- reaction Rh(EtCp)(chd)* + O* → Rh(chd)* + cyclo[C(CH2CH3)(O)CHCHCHCH]* on Rh(111) precovered with 7.6 O per nm², 1.57 nm² cell, chd: 1,3-cyclohexadiene: harmonic transition-state theory on rev-vdW-DF2 (remark: this method missed its lab check on clean surfaces' barriers; the layer rearranges into a lower form than its reference; includes a transfer of charge that depends on the cell, and is probably overstated; the layer has a lower arrangement that the search missed; the layer rearranges into a higher form than its reference, and a lower one may exist; the search may have missed a lower arrangement of the layer; the path may rise further; only an estimate, as no saddle converged; may be too fast, as any rise to the separated fragments isn't counted) log10 of the forward rate coefficient in s⁻¹ per surface site at 200 °C, for unit coverages of the reactants -6.7, log10 of the forward rate coefficient in s⁻¹ per surface site at 300 °C, for unit coverages of the reactants -3.4, log10 of the forward rate coefficient in s⁻¹ per surface site at 400 °C, for unit coverages of the reactants -1.1
- CH3CH2OH(ad) → CH2CH2OH(ad) + H(ad) on Cp/Ir(111) (Cp precoverage 1.9 × 10¹⁴ cm⁻²), slab area 1.61 × 10⁻¹⁴ cm² per cell: harmonic transition-state theory on RPBE//rev-vdW-DF2 (remark: the layer has a lower arrangement that the search missed; the reactant is unbound in this method, so this means little) log₁₀ of the forward rate constant kf (s⁻¹) at 200 °C 1.5, log₁₀ of the forward rate constant kf (s⁻¹) at 300 °C 3.3, log₁₀ of the forward rate constant kf (s⁻¹) at 400 °C 4.6
- elementary step HCOOH* → CHOH* + O* on I-covered Mo(110) with 5.3 preadsorbed I atoms per nm², slab area 1.12 × 10⁻¹⁴ cm² per cell: harmonic transition-state theory on rev-vdW-DF2 (remark: this method missed its lab check on clean surfaces' barriers) log₁₀ of the forward rate constant kf (s⁻¹) at 200 °C 11.8, log₁₀ of the forward rate constant kf (s⁻¹) at 300 °C 12.1, log₁₀ of the forward rate constant kf (s⁻¹) at 400 °C 12.3, log10 of the backward rate constant in site⁻¹ s⁻¹ at 300 °C and unit coverages 2.2
- reaction Co(acac)2* → Co(CH3C(O)CC(CH3)O)(acac)* + H* on Co/Si-terminated CoSi2(110), acac: acetylacetonate: harmonic transition-state theory on rev-vdW-DF2 (remark: this method missed its lab check on barriers) log₁₀ of the forward rate constant kf (s⁻¹) at 200 °C 2.1, log₁₀ of the forward rate constant kf (s⁻¹) at 300 °C 4.2, log₁₀ of the forward rate constant kf (s⁻¹) at 400 °C 5.6, log10 of the backward rate constant in site⁻¹ s⁻¹ at 300 °C and unit coverages 7.3, log10 of the fraction of gas-phase collisions with the surface that lead to reaction at 300 °C 0.0
- reaction AlH3(N(CH3)3)* → AlH3* + N(CH3)3* on Al-terminated γ-TiAl(110) precovered with 8.8 CH3 per nm², slab area 1.37 × 10⁻¹⁴ cm² per cell: harmonic transition-state theory on optB88-vdW//rev-vdW-DF2 (remark: the same calculation in rev-vdW-DF2 missed its lab check on clean surfaces' barriers; the surface itself rearranges; the layer rearranges into a lower form than its reference; it may split as it lands; counts from the reactant's rearranged layer; the search may have missed a lower arrangement of the layer; may include a further rebuilding of the surface; the layer is metastable; only an estimate, as no saddle converged; may be too fast, as any rise to the separated fragments isn't counted) log₁₀ of the forward rate constant kf (s⁻¹) at 200 °C 7.9, log₁₀ of the forward rate constant kf (s⁻¹) at 300 °C 9.0, log₁₀ of the forward rate constant kf (s⁻¹) at 400 °C 9.8
- the reaction SiCl2CH3* → CH3* + SiCl2* on Mo/Si-terminated tetragonal MoSi2(110): harmonic transition-state theory on optB88-vdW//rev-vdW-DF2 (remark: the same calculation in rev-vdW-DF2 missed its lab check on barriers) log₁₀ of the forward rate constant kf (s⁻¹) at 200 °C -2.1, log₁₀ of the forward rate constant kf (s⁻¹) at 300 °C 0.5, log₁₀ of the forward rate constant kf (s⁻¹) at 400 °C 2.4, log10 of the backward rate constant in site⁻¹ s⁻¹ at 300 °C and unit coverages 6.7
- the reaction Al(C2H5)2(hfac)* → Al(C2H5)(hfac)* + C2H5* on Al/Cu-terminated θ-CuAl2(101), hfac: hexafluoroacetylacetonate: harmonic transition-state theory on rev-vdW-DF2 (remark: this method missed its lab check on barriers; an earlier saddle may be higher; further bonds break past the saddle) log₁₀ of the forward rate constant kf (s⁻¹) at 200 °C 9.1, log₁₀ of the forward rate constant kf (s⁻¹) at 300 °C 9.9, log₁₀ of the forward rate constant kf (s⁻¹) at 400 °C 10.4, log10 of the backward rate constant in site⁻¹ s⁻¹ at 300 °C and unit coverages 4.8, log10 of the fraction of gas-phase collisions with the surface that lead to reaction at 300 °C 0.0
- bond cleavage in HCHO* to yield CH2* and O* on Ru(0001) with an acetylacetonate adlayer of 2.5 ligands nm⁻², 1.59 nm² cell, acac: acetylacetonate: harmonic transition-state theory on r²SCAN+rVV10//rev-vdW-DF2 (remark: the same calculation in rev-vdW-DF2 missed its lab check on clean surfaces' barriers; the barrier may be too high, as the path starts above the reactants' lowest state) log₁₀ of the forward rate constant kf (s⁻¹) at 200 °C 3.7, log₁₀ of the forward rate constant kf (s⁻¹) at 300 °C 5.4, log₁₀ of the forward rate constant kf (s⁻¹) at 400 °C 6.6, log10 of the backward rate constant in site⁻¹ s⁻¹ at 300 °C and unit coverages -5.1